First-principles data

A neutral Mg-on-Sc antisite (site 1 of 2) in MgSc2MoO6 in R3 (40-atom cell) was studied in TM, where its computed widest gap near the Fermi level equals 2.667 eV and its computed gap between filled and empty levels equals 0.000 eV.
The neutral Sc_Co defect in rhombohedral Sc2CoSnO6 in R3 (supercell size: 40 atoms) was studied in DFT-PBEsol (remark: doubtful), where its computed widest gap near the Fermi level equals 0.505 eV.
The Cd_Tl defect in tetragonal KTl2TaSe4 in I-42m (12.5% Cd doping) was studied in DFT-HSE06 (remark: doubtful), where its computed widest gap near the Fermi level equals 1.279 eV, its net spin moment of the cell equals 1 μB and its largest spin moment on one atom equals 0.217 μB.
orthorhombic LiSc2NbN4 in Fmm2 was studied in RS-DDH, where its computed widest gap near the Fermi level equals 1.472 eV and its computed gap between filled and empty levels equals 1.472 eV.
The Al_B defect (site 1 of 2) in orthorhombic GaB4P5 in Imm2 (1 out of 12) was studied in DSH, where its computed widest gap near the Fermi level equals 1.216 eV and its computed gap between filled and empty levels equals 1.216 eV.
Within DFT-HSE06, Lu substituting for Mg (site 2 of 2) in MgBiO3 in R3 (1 in 8) (remark: doubtful) is found to have a computed widest gap near the Fermi level of 1.674 eV.
Within DFT-HSE06, the neutral V_P defect (site 3 of 4) in orthorhombic ordered In0.125Ga0.875P in Amm2 (supercell size: 32 atoms) is found to have a computed widest gap near the Fermi level of 0.743 eV and a computed gap between filled and empty levels of 0.000 eV.
Experimentally, undoped MgTiO3 (geikielite, R-3) has a band gap of 3.7 eV. Br substituting for O in geikielite (MgTiO3) in R-3 (1 in 24) was studied in EV93, where its computed widest gap near the Fermi level equals 2.738 eV and its computed gap between filled and empty levels equals 0.730 eV.
When undoped BaSi2 (Pnma) is measured, the band gap is 1.3 eV. The Mg_Si defect (site 2 of 3) in orthorhombic BaSi2 in Pnma (1 out of 16) was studied in HISS, where its computed widest gap near the Fermi level equals 0.923 eV and its computed gap between filled and empty levels equals 0.923 eV.
The Pb_Sn defect (site 2 of 4) in trigonal HfSn4S2Se8 in P3m1 (1 out of 12) was studied in DFT-HSE06, where its computed widest gap near the Fermi level equals 0.930 eV and its computed gap between filled and empty levels equals 0.930 eV.
Within DFT-HSE06, the S_P defect (site 1 of 2) in orthorhombic Ga4NP3 in Pmm2 (1 out of 12) is found to have a computed widest gap near the Fermi level of 0.591 eV and a computed gap between filled and empty levels of 0.000 eV.
Within B3PW91, orthorhombic GaAlBAs3 in Imm2 is found to have a computed widest gap near the Fermi level of 2.041 eV and a computed gap between filled and empty levels of 2.041 eV.